Calculated properties

Formula	Space group	Case	Functional	Remark	Result
H-elimination step cyclo[CCCH2CH2CCHCH2CH]* → cyclo[CCCH2CH2CCCH2CH]* + H* on an Rh(211) slab	-	-	RPBE//rev-vdW-DF2	-	activation barrier from the adsorbed reactant 0.56 eV
gaseous TeOBr2	-	name: dibromooxotellurium	ωB97M-V//ωB97X-D3(BJ)	not checked against measurements	vertical ionization energy 10.18 eV; adiabatic ionization energy 9.90 eV; vertical electron affinity 1.25 eV; adiabatic electron affinity 2.87 eV; anion vertical detachment energy 4.31 eV
bare Si(100), with buckled dimers (p(2×2))	-	one impact of a neutral 50 eV Ar atom, incident at 75° from the normal, on a line that passes 1.56 Å from Si at the top and 1.55 Å from Si 0.7 Å below the top, slab at 0 K, depths below the host's highest atom, negative above it	r2SCAN molecular dynamics	one trajectory, not a mean	kinetic energy of the projectile (at 25.9 fs) 49.70 eV; kinetic energy of the projectile (at 30.1 fs) 48.62 eV; kinetic energy of the projectile (at 38.8 fs) 44.77 eV; kinetic energy of the projectile (at 52 fs) 45.13 eV; kinetic energy of the projectile (at 79.2 fs) 43.25 eV; kinetic energy of the projectile (at 106.1 fs) 43.81 eV
clean Ru(0001)	-	ordered monolayer of the amine C12H27N (R-NH2 → RNH2*, R = dodecyl), 5.29 molecules per nm², 1 per cell	r2SCAN+rVV10 on rev-vdW-DF2 geometries	this kind of calculation missed its lab check; such changes were mostly too negative	change in work function on coating -3.26 eV
amorphous HfO2 surface with OH at an areal density of 6.7 nm⁻²	-	N atom (bonded to C and N, and to Hf of the surface) of intact adsorbed 1,2,4-triazole, coverage 0.84 per nm²	r2SCAN on r2SCAN+rVV10 geometries	one small patch, and a learned potential made the glass	Bader charge of N (ground state) -0.79 e; Bader charge of N (with the core hole, counting its charge) -0.79 e; adsorbate's gain of Bader electrons with the core hole (which overstates the charge transfer) 0.16
H2 adsorbed on Ir(111) with an Si precoverage of 16.5 nm⁻²	-	1.03 nm² cell	r2SCAN+rVV10//rev-vdW-DF2	the same calculation in rev-vdW-DF2 missed its lab check on clean surfaces; the surface itself rearranges; the layer has a lower arrangement that the search missed; the layer is metastable	adsorption energy (negative if bound) 0.00 eV; change in adsorption energy from the clean surface (positive if weaker) 0.06 eV
electron-impact cracking of TaCl4Br gas to TaCl3Br⁺ + Cl + 2e⁻	-	-	ωB97M-V//ωB97X-D3(BJ)	not checked against measurements	thermochemical threshold energy at 0 K 10.70 eV
surface reaction Ti(NH)Cl_ads → TiNCl_ads + H_ads on TiN(100), N/Ti termination	-	-	RPBE//rev-vdW-DF2	this method puts whole depositions too far uphill	reaction energy (each species adsorbed separately) 0.87 eV
a-In-Zn-O (In:Zn = 2:1) containing an O_i defect	-	at a site where it rests at charge 0 as a peroxide ion, with O bonded to Zn at 1.96 Å, In at 2.20 Å, In at 2.56 Å, and O bonded to Zn at 2.03 Å, In at 2.23 Å	DD-PBE0	a learned potential made the glass; not checked against measurements, and a related check on crystals missed; a single hole may be bound too weakly; one site in one model	effective correlation energy U -0.40 eV
hydroxylated m-ZrO2(-111) slab carrying 4.5 bridging OH per nm²	-	reaction O-H* + Ru(tmm)(CO)3 → O-Ru(CO)3(tmm·H)* (Ru(tmm)(CO)3 = tricarbonyl(trimethylenemethane)ruthenium) at a full inhibitor layer of 3-hexyne (bound by hexyne + H* → C6H11*; 3.0 per nm²), 1.33 nm² cell	r2SCAN+rVV10	-	Bader charge of the reacting O atom at the transition state -1.18 e; Bader charge of the reacting H atom at the transition state 0.45 e; Bader charge of the reacting Ru atom at the transition state 1.07 e; Bader charge of the reacting C atom at the transition state -0.19 e
Ni_3/ML-WSe2 (ML = monolayer)	-	lowest form found, unreacted with the surface	r2SCAN+rVV10	this method missed its lab check; rests on an intact structure that is metastable against reacting with the surface; the flat form isn't level	binding energy per atom against isolated adatoms (positive if bound) 0.14 eV; energy per atom relative to the bulk metal 2.11 eV; binding energy per atom against free atoms (positive if bound) 2.73 eV
β-Si3N4	#176	Sb_Si, in its lowest form at each charge	r2SCAN	not checked against measurements	lowest principal value of the elastic dipole (positive if it expands the crystal) (charge +1, Fermi level at the valence band top) 14.4 eV; middle principal value of the elastic dipole (positive if it expands the crystal) (charge +1, Fermi level at the valence band top) 16.4 eV; highest principal value of the elastic dipole (positive if it expands the crystal) (charge +1, Fermi level at the valence band top) 16.4 eV